DFT results

* near-interface O vacancy with 2 N substituted for 2 O beside it, for amorphous HfO2 on amorphous In2O3, 1.3 Å into the amorphous In2O3 from interface 1: r²SCAN (remark: one site in one model; the glass itself may hold the carrier; a nearby site is lower; a lower state of another sort isn't counted; the same calculation in HSE06 missed its lab check) transition level above valence band of amorphous In2O3 (+4/+2) 0.22 eV